Computed values

| compound | case | theory | remark | result |
|---|---|---|---|---|
| 2L MoSe$_2$ (3R, AbA/BcB) | stacking listed bottom to top, anions in uppercase, symmetric dual-gate doping, electronic temperature 300 K, fixed atomic positions, step = top minus bottom vacuum potential, both extrapolated to the midplane between the outermost atoms | rev-vdW-DF2 | the same calculation in r2SCAN+rVV10 missed its lab check | Δφ (3×10¹³ electrons/cm²) -26.6 mV |
| OH-terminated amorphous SiO$_2$ (4.1 OH nm⁻²) | etch step (*O)3Si(OH) + H2O(g) → (*O)2Si(OH)2 + *OH (H2O breaking the Si-O back bond, with a neighbouring group of the surface as the proton's relay), Si center with Si-O distances of 1.59, 1.62, 1.64 and 1.65 Å before reaction, 1.65 Å bond cleaved, 1.45 nm² simulation cell | HSE06-D3(BJ)//r2SCAN+rVV10 with a CCSD(T) cluster correction | r2SCAN+rVV10 missed its lab check on barriers; a higher saddle may lie on the way; one patch of a glass that a learned potential made; one site of one small amorphous model; the surface is metastable, as it has a lower form | activation energy from the adsorbed state 1.74 eV; transition-state energy minus the sum of the isolated reactant energies 1.11 eV; ΔE‡_rev 1.76 eV |